Simulation summary

Formula & Symmetry & Case & Functional & Result \\
\hline
Zn2In2Se5 & C2 & - & r²SCAN+rVV10 & volumetric mass density 5.38 g/cm3; energy relative to competing phases 7 meV/atom; cohesive energy of the solid 3.21 eV/atom \\
VCu2Bi & P21/c & - & r²SCAN+rVV10 & magnetic moment per atom 0.00 μB/atom \\
MgTaO & #129 & - & r²SCAN & volumetric mass density 9.79 g/cm3; energy relative to competing phases 95 meV/atom; cohesive energy of the solid 6.06 eV/atom; DOS at the Fermi level 0.39 per eV per atom \\
GaSi2Sb & P3 & - & r²SCAN+rVV10 & volumetric mass density 4.24 g/cm3; energy relative to competing phases 72 meV/atom; cohesive energy of the solid 3.90 eV/atom; DOS at the Fermi level 0.10 per eV per atom \\
BaNiAlSi2 & R-3m & - & r²SCAN & volumetric mass density 4.62 g/cm3; energy relative to competing phases 17 meV/atom; cohesive energy of the solid 4.46 eV/atom; DOS at the Fermi level 0.40 per eV per atom \\
Mo$_{4}$CH$_{2}$ & #55 & (130)-oriented surface & r²SCAN & surface energy 2.69 J/m2 \\
ScCoNi$_{3}$As$_{4}$ & #11 & - & r²SCAN+rVV10 & magnetic moment per atom 0.00 μB/atom \\
NaCa6Mn7Te14 & P-3 & double counting: fixed, bands: r2scan, kelvin: 600 & r²SCAN+DMFT at 600 K with a fixed double counting, paramagnetic & calculated paramagnetic-phase band gap from dynamical mean-field theory 0.0 eV; maximum single-axis long-lived local moment of the paramagnetic phase from DMFT 4.51 μ_B; maximum DMFT instantaneous local moment √⟨m_z²⟩ 4.56 μ_B \\